{"compound": "La4Ir3RhAu2", "space_group": "Cm, no. 8", "method": "BLYP", "remark": "doubtful: it includes the strain energy of another functional's geometry", "excess enthalpy over a mechanical mixture of Cmmm La2Rh2Au and Cmmm La2Ir2Au [meV per atom]": -1.903}